First-principles data

compound & space group & case & theory & result \\
\hline
wurtzite AlN & P63mc & Sc on Al's site next to Sc on Al's site & r²SCAN & lowest energy found relative to the nearest pair (charge 0, 4.37 Å apart) -0.02 eV \\
wurtzite GaN & P6$_3$mc & indium–germanium defect pair (In$_\text{Ga}$–Ge$_\text{Ga}$) & r²SCAN & lowest energy found relative to the nearest pair (charge +1, 4.5 Å apart) 0.04 eV \\